| Compound | Space group | Case | Method | Work function Φ [eV] |
|---|---|---|---|---|
| MoSi2-type Au₂Al(0 0 1) surface | - | 17.5 Å slab | r2SCAN | 4.87 |
| Co | - | (0001) film, about 8 Å thick, with Cu for the outermost Co | PBEsol | 5.01 |
| Co3 O6 Pd2 Pt1(1 0 0) surface | C2/m, no. 12 | 9.8 Å slab | r2SCAN | 4.94 |
| RhO2 | P42/mnm | (001) surface, 4.7 Å film | PBEsol | 5.42 |